Computed values

Task: estimate the PET-OMat-S (machine-learned potential) result for Sc4TeSe3 [Pm-3m] (remark: doubtful: the cell and its end members may not have kept one structure).
Answer: energy of mixing from ScSe and ScTe in the Fm-3m structure 46.90 meV/atom

Q: What does GGA-PBEsol give for cubic Sc<sub>4</sub>Te<sub>3</sub>Se [No. 221] (remark: doubtful: the cell and its end members may not have kept one structure)?
A: The energy of mixing from ScSe and ScTe in the Fm-3m structure is 45.43 meV/atom.